First-principles data

| Formula | Symmetry | Case | Method | Remark | Electron work function [eV] | experiment |
|---|---|---|---|---|---|---|
| CoBr2 | - | sheet | PBEsol | - | 5.72 | - |
| Ti3Nb | I4/mmm | (100) surface, 7.8 Å film | PBEsol | - | 4.16 | - |
| NbSnPtSe5S | - | sheet | LDA | doubtful | 4.85 | - |
| orthorhombic Sr2Si | - | (010) face, 7.7-Å-thick slab | PBE | - | 2.71 | - |
| CuAu-type NaBi | - | (101) face, 16.9-Å-thick slab | LDA+SOC | - | 3.64 | - |
| WC-type MoN | P-6m2 | (11-20) face, 4.3-Å-thick slab | r²SCAN | - | 4.04 | MoN (phase not stated): work function = 5.33 eV (capacitor top electrode material) |
| NiAgAl2 | R-3m | (11-20) face, 4.2-Å-thick slab | PBE | - | 4.39 | - |
| body-centered cubic Nb | - | (111) face, 17.9-Å-thick slab | RPBE | - | 3.70 | work function = 4.37 eV (single crystal, (111) face, recommended from several methods) |
| O2-LiCoO2 | P63mc | (11-20) surface, 5.6 Å film | PBEsol | - | 4.58 | LiCoO2 (R-3m): work function = 4.36 eV (p-type) |
| HfSnS2Se2 | Pm | sheet, 1 layer | HSEsol | doubtful: the run may have ended in a false, metastable or unconverged electronic or spin state | 6.42 | - |
| WMo3 | Immm | (010) surface, 4.4 Å film | r²SCAN | - | 4.46 | - |
| CdPb | P-6m2 | (11-20) face, 8.5-Å-thick slab | PBE | - | 3.65 | - |
| ZrSnS2Se2 | P2/m | sheet, 1 layer | PBE+D3(BJ) | - | 6.13 | - |
| HfTi5N6 | C2/m | (100) surface, 6.5 Å film | PBE | - | 2.94 | - |
| theta-Al2Cu | I4/mcm | (101) face, 7.5-Å-thick slab | PBEsol | - | 4.50 | - |
| Li2Au5 | C2/m | (100) face, 4.7-Å-thick slab | PBEsol | - | 4.93 | - |
| SrNiO2 | Cmcm | (001) face, 5.6-Å-thick slab | PBEsol | - | 3.37 | - |
| Ru2CoSn | Fm-3m | (110) face, 8.8-Å-thick slab | PBE | - | 4.54 | - |
| GeSb2Se4 | - | As substituting for Se (AsSe) (site 4 of 4) in a sheet, 1/16 substitution | rev-vdW-DF2 | doubtful | 5.18 | - |
| HfTiN2 | P4/mmm | (110) face, 8.8-Å-thick slab | PBE | - | 2.24 | - |
| MoAs2 | C2/m | (100) surface, 15.8 Å film | PBEsol | - | 4.53 | - |
| RuNi | - | (110) surface slab, slab thickness ca. 9 Å, Miller indices {100} in the underlying cubic lattice, W substitution at the outermost Ru positions | PBEsol | - | 4.80 | - |
| monoclinic CuF2 | P21/c | (010) surface, 9.3 Å film | PBE | doubtful | 7.36 | - |
| YZrCl2 | R3m | 2D form, 2 layers thick | r²SCAN+D3(BJ) | doubtful | 4.95 | - |